Formula	Symmetry	Functional	Cohesive energy with SOC [eV/atom]
Hf₂ON₂	P1, No. 1	r2SCAN	7.29
C₁₃H₂₁Cl₂Ir	P1̄, No. 2	r2SCAN+rVV10	4.46
W₃P₈O₂₉	P3̄c1, No. 165	r2SCAN+rVV10	5.54
LiOsO3	R-3c	r2SCAN	5.09